Simulation summary

* orthorhombic Ba3Zn9In2 in Immm: r²SCAN ρ × λ (worst axis) 33.3 ×10⁻¹⁶ Ω m²
* monoclinic Ca3Pt2Si4 in C2/m: r²SCAN ρ × λ (worst axis) 36.5 ×10⁻¹⁶ Ω m²
* tetragonal VRh6Zn in P4/mmm: r²SCAN ρ × λ (worst axis) 8.93 ×10⁻¹⁶ Ω m²
* Zr2PdGe2 in C2/m: r²SCAN ρ × λ (worst axis) 26.9 ×10⁻¹⁶ Ω m²
* monoclinic Hg3Ga2I2 in P2/m: r²SCAN+rVV10 ρ × λ (worst axis) 152 ×10⁻¹⁶ Ω m²
* tetragonal Ru4AuAl5 in P4/mmm: r²SCAN ρ × λ (worst axis) 21.0 ×10⁻¹⁶ Ω m²
* monoclinic Pu3Au4Al2 in C2/m: r²SCAN ρ × λ (worst axis) 48.5 ×10⁻¹⁶ Ω m²
* orthorhombic Ni14PtCu in Amm2: r²SCAN ρ × λ (worst axis) 9.77 ×10⁻¹⁶ Ω m², spin polarization of the current 59 %
* monoclinic PtGeTe4 in C2/m: r²SCAN+rVV10 ρ × λ (worst axis) 31.1 ×10⁻¹⁶ Ω m²
* rhombohedral CuAu3Zn4 in R-3m: r²SCAN ρ × λ (worst axis) 9.77 ×10⁻¹⁶ Ω m²
* tetragonal CeOsGe3 in I4mm: r²SCAN ρ × λ (worst axis) 26.5 ×10⁻¹⁶ Ω m²
* monoclinic AgMgSn2Se4 in P2/m: r²SCAN ρ × λ (worst axis) 46.9 ×10⁻¹⁶ Ω m²